Computed values

Formula	System	Theory	Remark	Result
bond-breaking step HCHO* → HCO* + hydrogen adatom on molybdenum (110) with a preadsorbed N(CH$_3$)$_2$ density of 4.5 nm⁻²	1.12 nm² of surface per periodic cell	rev-vdW-DF2	this method missed its lab check on clean surfaces' barriers; the layer rearranges into a higher form than its reference, and a lower one may exist	activation barrier relative to the adsorbed reactant 0.50 eV; reverse reaction barrier with respect to separately adsorbed products 1.02 eV; ΔE$_{TS}$ relative to the clean surface (gas-phase reference for both) 0.60 eV
surface reaction CCCHCCF$_2$* → CCCHCCF* + F* over θ-CuAl$_2$(101) (Al/Cu termination)	-	rev-vdW-DF2	this method missed its lab check; the saddle has no imaginary mode on a rigid slab	activation barrier relative to the adsorbed reactant 0.57 eV
reaction Ta((CH3)3CN)(HN(CH3)2)(NH2)* → Ta((CH3)3CN)(NH2)* + HN(CH3)2* on N-terminated ε-TaN(10-11)	-	optB88-vdW//rev-vdW-DF2	the same calculation in rev-vdW-DF2 missed its lab check; the saddle is mainly another motion than the bond's breaking	activation barrier relative to the adsorbed reactant 1.45 eV
reaction Ti(CH3CH(CH3)O)4* → Ti(CH3CH(CH3)O)3* + CH3CH(CH3)O* on Si-terminated C54-TiSi2(111) precovered with 2.8 CH3CH(CH3)O per nm²	1.82 nm² of surface per periodic cell	RPBE//rev-vdW-DF2	the surface itself rearranges; the search may have missed a lower arrangement of the layer; the reactant is unbound in this method, so this means little	activation barrier relative to the adsorbed reactant 3.06 eV
the reaction HCHO* → HCO* + H* on Rh(111) precovered with 6.0 Cl per nm²	1.01 nm² cell	r2SCAN+rVV10//rev-vdW-DF2	the same calculation in rev-vdW-DF2 missed its lab check on clean surfaces' barriers; the slab's lower magnetic state isn't used	activation barrier relative to the adsorbed reactant 0.17 eV; reverse reaction barrier with respect to separately adsorbed products 0.81 eV; ΔE$_{TS}$ relative to the clean surface (gas-phase reference for both) 0.62 eV
reaction Al(CH$_3$)BrCl* → AlBrCl* + CH$_3$* on Al-terminated D0₂₃-ZrAl$_3$(110)	-	RPBE//rev-vdW-DF2	-	activation barrier relative to the adsorbed reactant 0.37 eV; energy of the activated complex relative to the reactant in the gas phase -0.78 eV
reaction Co(tmeda)Cl2* → Co(CH3N(CH2)CH2CH2N(CH3)CH3)Cl2* + H* on Co/Si-terminated CoSi(100) precovered with 10.2 H per nm²	1.56 nm² cell, tmeda: tetramethylethylenediamine	optB88-vdW//rev-vdW-DF2	the same calculation in rev-vdW-DF2 missed its lab check on clean surfaces' barriers	activation barrier relative to the adsorbed reactant 1.85 eV; energy of the activated complex relative to the reactant in the gas phase 0.49 eV
bond-breaking step that turns adsorbed Hf(NH$_3$)I$_3$ into adsorbed Hf(NH$_2$)I$_3$ plus hydrogen adatom on Hf/N-terminated HfN(100)	-	optB88-vdW//rev-vdW-DF2	the same calculation in rev-vdW-DF2 missed its lab check; the barrier may be too low, as DFT didn't follow the whole path	activation barrier relative to the adsorbed reactant 0.38 eV
surface reaction Si$_2$H$_6$* → SiH$_3$SiH$_2$* + H* over Ir(211) in the presence of 1.6 adsorbed acac groups per nm²	1.82 nm² cell, acac: acetylacetonate	rev-vdW-DF2	this method missed its lab check on clean surfaces' barriers; it may split as it lands; the layer has a lower arrangement that the search missed; the search may have missed a lower arrangement of the layer; the saddle is mainly another motion than the bond's breaking; a reactant or product has no intact minimum	activation barrier relative to the adsorbed reactant 0.04 eV
reaction Ru(dmbd)(CO)3* → Ru(CO)3* + dmbd* on Al-terminated RuAl(100) precovered with 6.2 CH3 per nm²	1.61 nm² cell, dmbd: 2,3-dimethylbutadiene	r2SCAN+rVV10//rev-vdW-DF2	the same calculation in rev-vdW-DF2 missed its lab check on clean surfaces' barriers; a lower path may have been missed; DFT didn't follow the whole path	activation barrier relative to the adsorbed reactant 1.48 eV; energy of the activated complex relative to the reactant in the gas phase 0.63 eV
dissociation of SiClF$_2$* into SiClF* and F* on the Si-terminated HfSi(210) surface (lattice parameters b < c < a)	-	rev-vdW-DF2	this method missed its lab check	activation barrier relative to the adsorbed reactant 0.30 eV
the reaction RuCp(CO)2* → Ru(CO)2* + (Cp)* on Ru(10-11)	-	optB88-vdW//rev-vdW-DF2	the same calculation in rev-vdW-DF2 missed its lab check; a much lower path may exist; DFT didn't follow the whole path	activation barrier relative to the adsorbed reactant 1.41 eV
surface reaction Co(Me-amd)* -> Co* + Me-amd* on CoSi$_2$(110) exposing both Co and Si in the top layer	Me-amd: N,N'-dimethylacetamidinate	r2SCAN+rVV10//rev-vdW-DF2	the same calculation in rev-vdW-DF2 missed its lab check	activation barrier relative to the adsorbed reactant 0.48 eV
the reaction Ni(iPr-dad)2* → Ni(iPr-dad)* + iPr-dad* on Ni/Si-terminated NiSi(111) precovered with 3.9 I per nm²	1.54 nm² cell, iPr-dad: 1,4-diisopropyl-1,4-diazabutadiene	rev-vdW-DF2	this method missed its lab check on clean surfaces' barriers; a lower path may have been missed	activation barrier relative to the adsorbed reactant 0.95 eV
Al(C$_2$H$_5$)F$_2$(a) → AlF$_2$(a) + C$_2$H$_5$(a) at the Al-terminated NiAl(100) surface	-	RPBE//rev-vdW-DF2	-	activation barrier relative to the adsorbed reactant 0.68 eV; energy of the activated complex relative to the reactant in the gas phase -1.15 eV
elementary step Si$_3$H$_8$(ads) → SiH$_3$SiHSiH$_3$(ads) + H(ads) on CsCl-structured RuSi(110) terminated by both Ru and Si, at PF$_3$ precoverage of 3.1 nm⁻²	0.97 nm² of surface per periodic cell	r2SCAN+rVV10//rev-vdW-DF2	the same calculation in rev-vdW-DF2 missed its lab check on clean surfaces' barriers; an adsorbate has partly split; it may split as it lands	activation barrier relative to the adsorbed reactant 0.68 eV
the reaction MoO2Cl2* → MoO2Cl* + Cl* on Si-terminated tetragonal MoSi2(112) precovered with 7.3 H per nm²	1.24 nm² cell	r2SCAN+rVV10//rev-vdW-DF2	the same calculation in rev-vdW-DF2 missed its lab check on clean surfaces' barriers; the surface itself rearranges; the layer rearranges into a higher form than its reference, and a lower one may exist; an adsorbed state may be short-lived; it may split as it lands	activation barrier relative to the adsorbed reactant 0.23 eV
decomposition Al(CH$_3$)$_3$* → Al(CH$_3$)$_2$* + CH$_3$* on CuAl(001) in its η2 phase (Al/Cu-terminated, axes b < c < a)	-	r2SCAN+rVV10//rev-vdW-DF2	the same calculation in rev-vdW-DF2 missed its lab check	activation barrier relative to the adsorbed reactant 0.11 eV; energy of the activated complex relative to the reactant in the gas phase -1.40 eV
SiH$_3$Cl* dissociation to SiH$_2$Cl* + H* on the (111) face of Si-terminated NiSi$_2$ carrying 1.7 PF$_3$ per nm²	1.15 nm² of surface per periodic cell	RPBE//rev-vdW-DF2	the reactant is unbound in this method, so this means little	activation barrier relative to the adsorbed reactant 0.75 eV